Computed values

Formula & Space group & Case & Method & Remark & Result \\
\hline
CaCr$_{2}$O$_{6}$ & C2/m & - & mBEEF & doubtful: it includes the strain energy of another functional's geometry & heat of formation -2.28 eV/atom \\
Si$_{2}$Se & Cmcm & 2D sheet, 1 layer thick & r2SCAN+rVV10 & - & average nearest-neighbor distance 2.313 angstrom; thickness between the outermost atoms 6.998 angstrom; cell length a 3.596 angstrom; length of lattice vector b 3.909 angstrom \\
LaLuS3 & Pnma & - & GGA-PBEsol & - & volume per atom 23.5 A^3/atom \\
ordered Cs$_{0.5}$Rb$_{0.5}$H & P4/mmm & $\mathrm{K_{Cs}}$, site fraction 1/8 & DFT-LDA & doubtful: it includes the strain energy of another functional's geometry & energy of substitution 0.17 eV \\
ZrSi$_{2}$ & C2/c & $\mathrm{Sn_{Zr}}$, site fraction 1/10 & r2SCAN+SOC & doubtful: it includes the strain energy of another functional's geometry & energy of substitution 5.26 eV \\
stannite Cu$_{2}$ZnSnS$_{4}$ & - & $\mathrm{Mn_{Sn}}$, site fraction 1/4 & r²SCAN & - & total spin magnetic moment of the cell 3.057 μ_B; maximum spin magnetic moment on a single atom 3.922 μ_B \\
HfZrMoZn (110) surface & F$\bar{4}$3m & d$_{slab}$ = 7.0 Å & PET-OMAD-S (machine-learned potential) & - & surface energy σ 1.95 J m-2 \\
TiHf$_{2}$NbC$_{4}$ & R3m & - & PET-OMAD-S (machine-learned potential) & - & volume per atom 11.3 A^3/atom \\
W3Mo4 & I4/mmm & neutral Mo vacancy (site 1 of 2), 35-atom cell & HSE & - & density of electronic states g(E) within roughly 0.4 eV on either side of the Fermi level 0.429 states/eV per atom \\
YSc4 & C2/m & - & GGA-PBEsol & - & density of electronic states g(E) within roughly 0.4 eV on either side of the Fermi level 1.736 states/eV per atom \\
Sc$_{2}$SnN (11$\bar{2}$0) surface & R$\bar{3}$m & d$_{slab}$ = 4.9 Å & HSE & - & E$_{vac}$ − E$_{F}$ 2.94 eV \\
K$_{2}$NiF$_{6}$ & Fm$\bar{3}$m & $\mathrm{v_{F}}^{×}$, 36-atom simulation cell & r²SCAN & - & total spin magnetic moment of the cell 1 μ_B; maximum spin magnetic moment on a single atom 0.804 μ_B \\
Nb$_{5}$W & Cmmm & $\mathrm{W_{Nb}}^{×}$ (next to 8 Nb), 24-site supercell, μ_Nb at the Nb-rich limit & r2SCAN+D3(BJ)-ATM & - & energy of formation 0.04 eV \\
Si$_{3}$C & P$\bar{3}$m1 & $\mathrm{As_{Si}}$ (next to 1 C), 4.17% As-doped & r²SCAN & - & cell length a 3.430 angstrom; c-axis lattice parameter 11.68 angstrom; avg. dopant–NN distance 2.019 angstrom; relative change in volume per atom 1.084 % \\
Ta3Ru4Al & R-3m & Mn substituting for Ta (8-fold site), 1 in 12 & HSE & - & energy of substitution -1.44 eV \\
Gd$_{3}$YO$_{6}$ & R$\bar{3}$ & $\mathrm{N_{O}}$ (site 2 of 2), 8.33% N-doped & DD-r2SCANH & - & computed highest occupied to lowest unoccupied eigenvalue gap 3.379 eV; total spin magnetic moment of the cell 43 μ_B; maximum spin magnetic moment on a single atom 6.966 μ_B \\
Cu$_{2}$P (111) surface & Fm$\bar{3}$m & d$_{slab}$ = 9.4 Å & r²SCAN & - & average nearest-neighbor distance 2.307 angstrom; film thickness (nucleus to nucleus) 7.042 angstrom; shortest interatomic distance d$_{min}$ 2.246 angstrom \\
LiFeSn$_{2}$O$_{6}$ (001) surface & C2/c & d$_{slab}$ = 11.0 Å & PET-OMat-S (machine-learned potential) & not the ground state & surface energy σ 1.00 J m-2 \\
RuCoAl & F$\bar{4}$3m & $\mathrm{v_{Al}}^{×}$, 24-atom simulation cell & PBEsol+DMFT & - & largest screened d-shell local moment in the paramagnetic phase 1.063 μ_B; largest instantaneous d-shell moment m$_{inst}$ 1.745 μ_B \\
BaPbHfNbO$_{6}$ & F$\bar{4}$3m & - & DFT-LDA & doubtful: it includes the strain energy of another functional's geometry & ΔH$_{mix}$ relative to Ba$_{2}$HfNbO$_{6}$ (Fm$\bar{3}$m) and Pb$_{2}$HfNbO$_{6}$ (Fm$\bar{3}$m) 1.276 meV/atom \\
BaPdCl4 & Pbcn & (010) surface, 18.6 Å film & r²SCAN & - & surface energy σ 0.25 J m-2 \\
Pt$_{3}$In & C2/m & - & rMS-RPBEl & - & density of electronic states g(E) within roughly 0.4 eV on either side of the Fermi level 0.642 states/eV per atom \\
Sc$_{6}$Ru$_{5}$ & Immm & - & r²SCAN & - & heat of formation -0.52 eV/atom \\
SiSbTe3 & No. 148 & sheet, 1 layer & optPBE-vdW & - & ionization potential 5.27 eV \\
Pt$_{5}$NiCu$_{4}$ & P4/mmm & - & HSE & doubtful: it includes the strain energy of another functional's geometry & heat of formation -0.21 eV/atom \\
Pt$_{7}$Cu & Fm$\bar{3}$m & $\mathrm{Sc_{Pt}}$ (next to 12 Pt), site fraction 1/28 & GGA-PBEsol & - & density of electronic states g(E) within roughly 0.4 eV on either side of the Fermi level 1.066 states/eV per atom \\
SrPdF$_{4}$ & I4/mcm & - & HSE & - & computed highest occupied to lowest unoccupied eigenvalue gap 3.654 eV \\
RhSb3Se4S4 & C2/m & - & r2SCAN+D3(BJ) & - & average distance d$_{avg}$ from S to the 3 nearest atoms 2.536 angstrom; average distance d$_{avg}$ from Se to the 3 nearest atoms 2.688 angstrom \\
BaScAuTe$_{3}$ & Cmcm & - & GGA-PBEsol & - & G$_{H}$ 19.97 GPa; Young's modulus (Voigt–Reuss–Hill average) 52.03 GPa; Voigt-Reuss-Hill Poisson ratio ν$_{VRH}$ 0.303; polycrystalline longitudinal sound velocity 3.119 km/s; v$_{t}$ (polycrystal) 1.659 km/s \\
Mg$_{6}$Y$_{2}$Zr & P6/mmm & - & DFT-LDA & doubtful: it includes the strain energy of another functional's geometry & heat of formation 0.01 eV/atom \\
MgRhCuSn & F$\bar{4}$3m & - & r2SCAN+SOC & doubtful: it includes the strain energy of another functional's geometry & heat of formation -0.32 eV/atom \\
Mg$_{2}$Y$_{3}$In (110) surface & P4/mmm & d$_{slab}$ = 5.3 Å & HSE & - & density of electronic states g(E) within roughly 0.2 eV on either side of the Fermi level 1.058 states/eV per atom \\